The etch step (*O)3SiH + HF(g) + H2O(g) → (*O)3SiF + H2(g) + H2O(g) (HF replacing H, with H2O as the proton's relay) on α-cristobalite SiO2(101) with 4.9 Si-H per nm² (1.63 nm² surface cell) was studied in r²SCAN+rVV10 (remark: charges from the smooth valence density), where its atoms-in-molecules charge on the reacting silicon atom in the transition structure equals 3.19 e, its atoms-in-molecules charge on the reacting fluorine atom in the transition structure equals -0.84 e and its atoms-in-molecules charge on the reacting oxygen atom in the transition structure equals -1.27 e. The reaction [C4H7O2]* + MoO2Cl2 → Cl* + [C4H7O2]MoO2Cl at a full inhibitor layer of butanoic acid (bound by nPrCOOH + NH2* → C4H7O2* + NH3; 4.3 per nm²), less one molecule per cell, on amorphous Si3N4 with 4.3 NH2 and 4.3 NH per nm² (1.16 nm² cell) was studied in r²SCAN+rVV10 (remark: an unconfirmed saddle; one patch of a glass that a learned potential made; the slab has a lower form), where its Bader atomic charge of the Si atom taking part in the reaction, at the transition state equals 3.09 e, its Bader atomic charge of the O atom taking part in the reaction, at the transition state equals -1.25 e, its Bader atomic charge of the Mo atom taking part in the reaction, at the transition state equals 2.56 e and its Bader atomic charge of the Cl atom taking part in the reaction, at the transition state equals -0.75 e.